First-principles data

formula & system & functional & calculated energy band gap [eV] \\
\hline
MoVS4 & two-dimensional crystal & GGA-PBE & 0.00 \\